Calculated properties

[HSE06] interstitial Zn near the interface of amorphous Al2O3 on amorphous InGa3Zn2O8, 4.7 Å into the amorphous InGa3Zn2O8 from interface 2, bonded to 5 O at charge +2 (remark: one site in one model; shallow levels aren't counted; includes a wider rearrangement of the stack; the defect moves or rebonds away from this site): stable charge state q for any EF in the a-InGa3Zn2O8 gap = 2 e